{"formula": "MnGaAl₂ (111) surface", "sg": "P4₂/mnm", "xc": "r2SCAN meta-GGA", "specific surface energy [J/m^2]": 1.42}